Computed values

[r²SCAN] Y2Ni5Pt5 (Pmmm): mean Bader effective charge Q_B of Y = 1.87 e, mean Bader effective charge Q_B of Ni = 0.05 e, mean Bader effective charge Q_B of Pt = -0.80 e
[r2SCAN+rVV10] K2SnHCl5 (Cmc21): band center ε_1s − E_VBM of occupied H states = -7.00 eV, Cl 3p electron count per atom (filled states) = 5.6, band center ε_3p − E_VBM of occupied Cl states = -2.66 eV
[r²SCAN] MnVZr (Amm2): Fermi-level density of states = 0.97 per eV per atom
[r²SCAN] Pt6CuSb (P4/mmm): reflectance at 450 nm = 64 %, reflectance at 550 nm = 65 %, reflectance at 633 nm = 67 %, reflectance at 650 nm = 67 %